DFT results

compound	space group	method	formation enthalpy [eV per atom]
orthorhombic intermetallic Sr<sub>3</sub>Pt<sub>4</sub>Ga<sub>4</sub>	Immm	r2SCAN meta-GGA	-0.91